{"formula": "rhombohedral Y₂TeSe", "sg": "No. 160", "case": "V_Y⁰ (site 2 of 2), 28-atom cell, μi = μi(pure element)", "xc": "HSE", "remark": "doubtful: it includes the strain energy of another functional's geometry", "formation energy [eV]": 1.7}
{"formula": "monoclinic Ca₅VO₆", "sg": "No. 12", "case": "v_O⁰ (site 2 of 2), 36-atom cell, μi = μi(pure element)", "xc": "GGA-PBEsol", "remark": "not the ground state", "formation energy [eV]": 6.5}
{"formula": "trigonal SrLaAg₂Ge₂", "sg": "No. 164", "case": "V_Ag⁰, 24-atom cell, μi = μi(pure element)", "xc": "r2SCAN+SOC", "remark": "doubtful: it includes the strain energy of another functional's geometry", "formation energy [eV]": 1.1}
{"formula": "orthorhombic TiMo₃Te₈", "sg": "No. 25", "case": "V_Mo⁰ (site 3 of 3), 24-atom cell, μi = μi(pure element)", "xc": "rVV10", "formation energy [eV]": 1.5}
{"formula": "monoclinic CsIn₅S₈", "sg": "No. 12", "case": "V_In⁰ (site 2 of 3), 28-atom cell, μi = μi(pure element)", "xc": "GGA-PBEsol", "remark": "doubtful", "formation energy [eV]": 3.7}
{"formula": "TaNb3W2C3", "sg": "P3m1", "case": "neutral Ta-on-W antisite (site 1 of 2), 36-atom cell, from the pure elements", "xc": "r²SCAN", "formation energy [eV]": -0.9}
{"formula": "tetragonal In₂GaAlSb₄", "sg": "No. 115", "case": "V_Al⁰, 32-atom cell, μi = μi(pure element)", "xc": "GGA-PBEsol", "remark": "doubtful", "formation energy [eV]": 1.9}
{"formula": "cubic NbPdCu₄", "sg": "No. 216", "case": "Cu_Pd⁰, 24-atom cell, μi = μi(pure element)", "xc": "GGA-PBEsol", "formation energy [eV]": 1.2}
{"formula": "rhombohedral HgB₂SnO₆", "sg": "No. 148", "case": "B_Hg⁰, 40-atom cell, μi = μi(pure element)", "xc": "MACE-MPA-0 (machine-learned potential)", "formation energy [eV]": -1.2}
{"formula": "rhombohedral In₆PAs₅", "sg": "No. 146", "case": "As_In⁰ (site 4 of 4), 48-atom cell, μi = μi(pure element)", "xc": "HSE", "remark": "doubtful: it includes the strain energy of another functional's geometry", "formation energy [eV]": 2.0}
{"formula": "rhombohedral Pt₄Ni₃", "sg": "No. 146", "case": "V_Ni⁰, platinum-rich, 28 atoms/cell", "xc": "PET-OMat-S (machine-learned potential)", "formation energy [eV]": 1.0}
{"formula": "Pd5AuIn2", "sg": "I4/mmm", "case": "neutral In-on-Pd antisite (next to 4 In and 8 Pd), 32-atom cell, from the pure elements", "xc": "r²SCAN", "formation energy [eV]": -0.8}